Calculated properties

* TiSi₂O₆ in the amorphous state, one CO molecule, at one cell's bottleneck, in a ring of 3 Ti, 4 Si and 7 O atoms, centred 2.13 Å from the nearest atom of the undisturbed glass, closest contact C to O 2.46 Å: transition-state theory on r2SCAN+rVV10 (remark: not checked against measurements; a learned potential made the glass; uncertain by an order of magnitude or more; a real film may be far more permeable) log10 of that cell's dilute-gas permeability in mol/(m s Pa) at 25 °C -34.4, log10 of that cell's dilute-gas permeability in mol/(m s Pa) at 200 °C -27.4, log10 of that cell's dilute-gas permeability in mol/(m s Pa) at 400 °C -23.8, log10 of that cell's dilute-gas permeability in mol/(m s Pa) at 900 °C -20.0
* AlN(0001), with three F for every four top Al atoms, C atom (in C2H5Zn; bonded to 3 H and C) of reacted ZnEt2 (split into C2H5Zn (on F) and C2H5 (on Al)), coverage 1.00 per nm²: PBEsol ΔSCF on r2SCAN+rVV10 geometries (remark: its lab check passed, but had no case like this; the slab has an unscreened polarization field; the slab's own field lowers the top's lines by roughly 0.55 eV against the substrate's; other products may be lower) C 1s core ionization energy (relative to the vacuum level of the surface with no adsorbate, calibrated using one experimental peak) 289.55 eV
* diamond(001) (2×1), H-covered apart from the site, reaction H(g) + F* → HF(g) (abstraction by a radical) at a surface C atom, a neighbouring C bears H, 1.01 nm² cell: transition-state theory on RPBE//r2SCAN+rVV10 (remark: r2SCAN+rVV10 missed its lab check on barriers) log10 of the rate in s⁻¹ per unoccupied site for gas-phase reactant at 1 Torr crossing the barrier at 700 °C 1.4, log10 of the rate in s⁻¹ per unoccupied site for gas-phase reactant at 1 Torr crossing the barrier at 900 °C 2.2, log10 of the rate in s⁻¹ per unoccupied site for gas-phase reactant at 1 Torr crossing the barrier at 1100 °C 2.7
* Si,Sn:HfO₂, orthorhombic Pbcn, 6.25% Si + 6.25% Sn on cation sites, stress-free, one quasi-random Hf28Si2Sn2O64 cell: HSE06 on r2SCAN+rVV10 geometries (remark: not checked against measurements; the polar phase is strongly distorted) energy relative to the polar o-phase (Pca2_1) -32.1 meV per formula unit
* NiAl (No. 221), K_Ni defect: r²SCAN (remark: not checked against measurements; may not be converged with the cell's size) solution energy of K relative to bulk K and bulk Ni 7.05 eV
* the reaction Cu(acac)2* → Cu(acac)* + acac* on Al-terminated θ-CuAl2(001) precovered with 1.6 CH3CH(CH2)CH3 per nm², 1.83 nm² cell, acac: acetylacetonate: harmonic transition-state theory on RPBE//rev-vdW-DF2 (remark: the surface itself rearranges; a bond is so stretched that an adsorbate may be little more than its pieces; the layer rearranges into a lower form than its reference; an adsorbed state may be short-lived; it may split as it lands; counts from the reactant's rearranged layer; may be too fast, as any rise to the separated fragments isn't counted) base-10 logarithm of the forward reaction rate constant in s⁻¹ at 200 °C 12.0, base-10 logarithm of the forward reaction rate constant in s⁻¹ at 300 °C 12.1, base-10 logarithm of the forward reaction rate constant in s⁻¹ at 400 °C 12.1
* YMg2Cu9 (P63/mmc), r2SCAN structure: PBEsol + Boltzmann transport with a constant mean free path (remark: not checked against measurements) three-axis-averaged transverse orbital Δρ/ρ(0) at Bℓ = 100 T nm (ℓ the mean free path) 11 %, three-axis-averaged transverse orbital Δρ/ρ(0) at Bℓ = 1000 T nm (ℓ the mean free path) 180 %, three-axis-averaged longitudinal orbital magnetoresistance at Bλ = 100 T·nm 5.1 %, three-axis-averaged longitudinal orbital magnetoresistance at Bλ = 1000 T·nm 55 %
* fluorinated monoclinic HfO₂(1̄11) surface at a F coverage of 18.3 nm⁻², reaction Hf(NMe3)* + NMe3(g) → Hf(NMe3)2* at a top Hf atom (originally bonded to 6 F; already out on the surface, 6.3 Å from its lattice site), in a rebuilt form of the surface, 1.31 nm² cell: rev-vdW-DF2//r2SCAN+rVV10 (remark: not checked against measurements; includes a rearrangement of the surface; the surface has many rebuilt forms, and lower ones may exist; the surface is metastable, as it has a lower form) ΔE_uptake of the ligand -1.12 eV